Computed values

Crystal; Space group; System; Method; Result
Sn3SbBi3; P-1; -; DFT-HSE06; heat of formation 0.10 eV atom⁻¹
Ca4Pt3; R-3m; -; DFT-HSE06; density of states within about 0.4 eV of the Fermi energy 0.293 states/eV per atom
(101) CoAu5 surface; P4/mmm; 11.1 Å film; DFT-r2SCAN; E_surf 1.09 J/m2
Cu6InGa; P-6m2; neutral In on the Cu site (site 1 of 2), 24-atom cell; DFT (LDA); density of states within about 0.4 eV of the Fermi energy 0.294 states/eV per atom
Cs3H2Br; P-3m1; substitutional Rb on the Cs site (next to 6 H), 1 in 12; DFT-r2SCAN; substitution energy 0.09 eV
B11 TiAg; P4/nmm; -; SOGGA; density of states within about 0.4 eV of the Fermi energy 0.582 states/eV per atom
MnCl2Br2; P-1; -; DFT-HSE06; "calculated largest energy gap near the Fermi level 1.155 eV; calculated gap between the highest occupied and lowest unoccupied levels 1.155 eV; largest single-site spin moment (m_max) 3.470 μ_B"
TaAuZn2; Cmmm; -; r2SCAN+rVV10; density of states within about 0.4 eV of the Fermi energy 0.342 states/eV per atom
Fe2CoPd9; P4/mmm; substitutional Pt on the Pd site (site 1 of 4), 1 in 36; MACE-MPA-0 (machine-learned potential); substitution energy -0.17 eV
Ti2Pt2NiCuAl2; P-4m2; substitutional Zn on the Cu site, 1 in 4; DFT-PBEsol; substitution energy 0.13 eV
Mn2Ga2Si; P-3m1; (10-10) surface, 10.4 Å film; DFT-HSE06; magnetization M 1.31 μB/atom
SrPdAl3; -; slab cut parallel to the (100) plane, about 13 Å thick, with Mg for the outermost Al; mBEEF; workfunction 3.56 eV
Hf2ZnC; R-3m; -; SG4; "density of states within about 0.2 eV of the Fermi energy 0.435 states/eV per atom; avg. Fermi velocity v_F 4.190 10⁵ m/s"
(0001) CoNi surface; R-3m; 8.0 Å film; vdW-DF-C09; workfunction 5.02 eV
SnGe14C; P3m1; neutral C interstitial, 48-atom cell; r2SCAN+SOC; density of states within about 0.4 eV of the Fermi energy 0.085 states/eV per atom
(010) ZrCoGe surface; Pnma; 7.8 Å film; MACE-MPA-0 (machine-learned potential); E_surf 2.07 J/m2